Calculated properties

1. Ag2MgSnTe4 (I-4), temperature: 900, carriers: electrons, doping: 19: r²SCAN mobility of electrons at 900 K by AMSET along the second-best axis 48 cm²/(V s), share of polar phonons in the pure crystal's scattering of electrons at 900 K 83 %, rate at which polar phonons scatter electrons in the pure crystal at 900 K 78.6 per ps, mobility with 10¹⁹ electrons per cm³ at 900 K by AMSET 35 cm²/(V s), conductivity with 10¹⁹ electrons per cm³ at 900 K by AMSET 56 S/cm, peak power factor with electrons at 900 K by AMSET along the best axis 12.1 μW/(cm K²)
2. Bi6TeO12 (No. 148), temperature: 900, carriers: electrons, doping: 19: r²SCAN mobility of electrons at 900 K by AMSET along the second-best axis 1 cm²/(V s), share of polar phonons in the pure crystal's scattering of electrons at 900 K 94 %, rate at which polar phonons scatter electrons in the pure crystal at 900 K 837.8 per ps, mobility with 10¹⁹ electrons per cm³ at 900 K by AMSET 1 cm²/(V s), conductivity with 10¹⁹ electrons per cm³ at 900 K by AMSET 2 S/cm, peak power factor with electrons at 900 K by AMSET along the best axis 3.5 μW/(cm K²)